Calculated properties

According to r2SCAN meta-GGA, one additional Br atom incorporated in an amorphous TaN matrix (in one cell, at the highest saddle of the easiest endless path, with nearby atoms Ta 2.48, N 2.55, Ta 2.56, Ta 2.68, Ta 2.77, Ta 2.79, Ta 2.79, Ta 3.07 Å away, without zero-point energy) (remark: not checked against measurements; a cell of the glass isn't fully settled; the settled glass's own saddles weren't calculated, which makes the barrier unsure; for H in metallic glasses such barriers are mostly above the measured ones; a learned potential made the glass) has an activation energy of permeation (per atom, from Br2 gas) of 5.20 eV.

At the HSE06 hybrid DFT level, Na migration by the vacancy mechanism in CaF2 in Fm-3m (path: the lowest for long-range travel, on Ca's site, paired with a vacancy of Ca, charge -3) (remark: the pair may not be bound; not checked against measurements) shows a migration barrier of 1.87 eV, a migration volume (positive if pressure raises the barrier) of 11.0 Å³, a slope of the migration barrier with tensile biaxial strain in the (001) plane (minimum over orientations) of -157 meV/%, a slope of the migration barrier with tensile biaxial strain in the (001) plane (maximum over orientations) of -9 meV/%, a slope of the migration barrier with tensile strain under uniaxial stress along [110] (minimum over orientations) of -60 meV/% and a slope of the migration barrier with tensile strain under uniaxial stress along [110] (maximum over orientations) of 56 meV/%.

According to HSE06 on r²SCAN geometries, an In atom (bonded to 6 O; 3.66 Å from the defect) at an O vacancy holding one H (charge +1; as H on metal; the missing O was bonded to 1 Ga and 3 Zn; nearest metals Zn at 2.0 Å, Zn at 2.2 Å, Ga at 2.3 Å, Zn at 2.7 Å and Zn at 3.3 Å) in amorphous oxide with a metal composition of In:Ga:Zn = 2:1:2 (remark: such values missed their lab check, which had only other elements; a learned potential made the glass) has a quadrupole coupling C_Q of ¹¹⁵In of 206 MHz.

At the HSE06 hybrid DFT level, a Si–Ti defect pair (Si(Al)–Ti(Al)) in AlN (aluminum nitride) (charge 0, spin 1, about C1 symmetry, nucleus: Al with 4 N at 1.83 to 1.91 Å, 3.14 Å from the atom with the most spin) (remark: the isotropic part lacks core polarization) shows an isotropic ²⁷Al hyperfine coupling a of 7.14 MHz and an axial ²⁷Al hyperfine coupling b (A∥ = a + 2b) of 0.65 MHz.

According to HSE06-D3//r²SCAN+rVV10, HBr on Si(100)-(2×1) with each dimer atom capped by a single Br (molecular adsorbate, areal density 0.85 nm⁻²) (remark: not checked against measurements) has an adsorption energy (negative if bound) of -0.22 eV.

According to DD-PBE0 on HSE06 geometries, an Al–F defect pair (Al(Hf)–F(O)) in ordered Hf0.5Zr0.5O2 in Pc, monoclinic (polar orthorhombic phase, Hf and Zr in alternate (001) planes, charge +1, spin 1/2, on the O site with 2 Hf and 1 Zr at a mean 2.11 Å, about C1 symmetry, nucleus: O with 1 Al at 1.96 Å, 1 Zr at 2.43 Å and 1 Hf at 2.46 Å, with the most spin) (remark: a lower, rearranged state exists) has an isotropic ¹⁷O hyperfine coupling a of -50.0 MHz, an axial ¹⁷O hyperfine coupling b (A∥ = a + 2b) of -128 MHz, a quadrupole coupling eQVzz/h of ¹⁷O of -14.0 MHz and a net spin on the atom (in its Voronoi cell) of 0.866 electrons.

At the DFT (PBEsol) level, the band of the twist of CH2 bonded to C and N (mixed with the rock of CH3 bonded to C; one mode per cell) at the reacting site after the step N-Hf(NH2)(NEtMe)2* + NH3 → N-Hf(NH2)2(NEtMe)* + HNEtMe (earlier: Hf(NEtMe)4 binds at N-H and loses NEtMe as HNEtMe, then NH3 replaces the grafted group's NEtMe with NH2, releasing HNEtMe) on β-Si3N4(0001) surface terminated with 6.0 NH2 and 6.0 NH per nm² (A_cell = 1.5 nm²) (remark: such values missed their lab check in r2SCAN+rVV10; the product may have lower forms) shows a harmonic wavenumber of 1231 cm-1.

According to HSE06 on r²SCAN geometries, an additional silver atom in the amorphous Si2N2O matrix (charge state +1, averaged over cells) (remark: not checked against measurements; a learned potential made the glass; the guest binds to a flaw of the glass in some cells) has a barrier to migrate 10 Å from its lowest site of 2.44 eV.

At the ωB97M-V/SMD//B3LYP-D4 level, HCl attack on a Sc(OH)2(H2O)-OSc(OH)2(H2O) cluster representing Sc2O3 with Sc–O bond rupture in aqueous medium (reactants plus 3 explicit H2O, preformed etchant complex conc. 1 M, incoming group attaches to the metal first) (remark: this method missed its lab check; the metal has fewer neighbors than in many solids, so may react far more easily than its film; the metal may hold too few waters; ωB97M-V's barriers on metals are below measured ones; forms with a further bridge, which can be much lower, were left out) shows a gas-phase electronic part of the Gibbs energy barrier at 25 °C of 22.8 kJ/mol, a continuum solvation part of the Gibbs energy barrier at 25 °C of 22.9 kJ/mol, a zero-point part of the Gibbs energy barrier at 25 °C of -1.5 kJ/mol and a thermal enthalpy part of the Gibbs energy barrier at 25 °C of -4.2 kJ/mol.

According to B2GP-PLYP-D3(BJ)//ωB97X-D3(BJ), the gas-phase dissociative ionization e⁻ + PH2(hmds) → PH(hmds)⁺ + H + 2 e⁻ (hmds: bis(trimethylsilyl)amido) (remark: not checked against measurements) has a thermochemical threshold energy at 0 K of 9.47 eV.

At the r²SCAN-D4/SMD//B3LYP-D4 level, the aqueous oxidation of the Si-Si bond of SiH(SiH3)2-SiH3 (a cluster model of silicon) by H2O2 (6 further explicit waters, etchant at 1 mol/L, multistep oxidation) (remark: this method missed its lab check) shows a Gibbs energy of the reactant complex relative to the separated reactants (25 °C) of 31.5 kJ/mol, a Gibbs energy of the first transition state relative to the separated reactants (Si-O forms and 2 H transfers, 25 °C) of 80.7 kJ/mol, a Gibbs energy of the intermediate relative to the separated reactants (with the bond whole, 25 °C) of 75.7 kJ/mol, a Gibbs energy of the second transition state relative to the separated reactants (Si-O forms, Si-Si breaks, O-O breaks and H transfer, 25 °C) of 75.3 kJ/mol and a Gibbs energy of the product complex relative to the separated reactants (25 °C) of -433.5 kJ/mol.

At the ωB97X-D3(BJ) level, the reactant adduct in the vapor-phase protolysis step Ta(CH3O)2Cl3 + CH3OH → Ta(CH3O)3Cl2 + HCl (multiplicity = 1) shows a H-Cl distance (bond that the reaction forms) of 2.40 Å and a H-Cl Mayer bond order (bond that the reaction forms) of 0.04.

According to PBE0-D3(BJ)//ωB97X-D3(BJ), the gas-phase ligand-exchange reaction VCl4 + Al(C2H5)3 → V(C2H5)Cl3 + Al(C2H5)2Cl (remark: not checked against measurements) has a reaction enthalpy at 298 K of -67.8 kJ/mol.

According to RPBE, molybdenum replacing nickel at a Σ9 (221)/[1-10] symmetrical tilt grain boundary in NiAl with the CsCl structure (1.35 solutes per nm² of boundary) (remark: not checked against measurements; a lower structure may exist) has a segregation energy from the same sort of site in bulk NiAl (negative if bound) (most stable site) of -0.40 eV.

At the level of a mean-field microkinetic model on r²SCAN+rVV10//rev-vdW-DF2 (worse than guessing on published processes), thermal ALD of ZrSi2 on Si-terminated ZrSi2(021) (setting with c < a < b) by sequential exposure to ZrI4 and then SiH3N(CH3)2 (doses: 10 Pa for 2 s then 100 Pa for 10 s, with 5 s purges) (remark: this model missed its lab check; some by-products' volatility is assumed; saturation is unsure, as dense layers rebuild the surface; no growth of ZrSi2, with solid C favoured; that may be false, as this functional puts deposition too far uphill) shows a net Si growth per cycle (300 °C) of 0.00 atoms/nm², a net Zr growth per cycle (300 °C) of 0.00 atoms/nm², a net Si growth per cycle (400 °C) of 0.0083 atoms/nm² and a net Zr growth per cycle (400 °C) of 0.00 atoms/nm².

According to HSE06 + a hydrogenic model with r²SCAN's band mass, a Ga atom occupying a Mg lattice site (Ga(Mg)) in orthorhombic ordered Mg0.5Zn0.5O in Pmc21, orthorhombic (atomically ordered alloy) (remark: the host's gap may be too narrow; this method missed its lab check) has a transition level above valence band (+1/0) of 3.78 eV and a transition level below conduction band (+1/0) of 0.08 eV.